Computed values

aminated m-HfO2(001) (3.8 μ-NH2 nm⁻², 3.8 μ-OH nm⁻²), surface O atom (bonded to H and 2 Hf; donating an H bond to F; 0.4 Å below the adsorbate-free surface's top heavy atom) beside reacted MoF6 (split into F5Mo (on O) and F (on Hf)), at a coverage of 0.95/nm² by r2SCAN on r2SCAN+rVV10 geometries (remark: the surface is metastable, as it has a lower form; other products may be lower) => Bader charge on O in the ground state -1.33 e, net Bader charge of the core-ionized oxygen atom, core-hole charge included -0.99 e